Simulation summary

Within DFT-LDA, tetragonal (P42/nmc) HfO2:Ca with Ca at a cation-site fraction of 3.12% and compensating V_O at an O-site fraction of 1.56% (epitaxial constraint: polar phase (111), biaxial strain -3%, orientation of lowest energy for this phase, 1 SQS, Hf31CaO63) (remark: not checked against measurements; the tetragonal cell is distorted, and is tetragonal only on average) is found to have a minimum pseudocubic lattice parameter of 5.066 Å, an intermediate pseudocubic lattice parameter of 5.069 Å and a longest pseudocubic axis of 5.187 Å.